DFT results

We ran r2SCAN on a neutral tin antisite on the molybdenum site (Sn_Mo) in MoSn5 in I4/mcm, no. 140 (periodic cell with 24 atoms) and found that its electronic density of states near the Fermi level (within about 0.4 eV) is 0.417 states/eV per atom.

When aluminum on the cobalt site (Al_Co) in Ta4RhCo in P4/mcc, no. 124 (1/4 substitution) is calculated with MS-PBEl (remark: doubtful: it includes the strain energy of another functional's geometry), the substitution energy E_sub is 0.99 eV.